Computed values

- interstitial hydrogen near the interface between amorphous HfO2 and the underlying amorphous SiO2, 2.3 Å into the amorphous SiO2 from interface 2, bonded to 1 O at charge +1, bonded to 1 Si at charge -1, Fermi level at the VBM of amorphous HfO2, against H2 molecules: DFT-HSE06 (remark: one site in one model; includes a wider rearrangement of the stack; the H stays a proton, with its electrons on the stack's own atoms; not checked against measurements) E^f (q = 0) 1.62 eV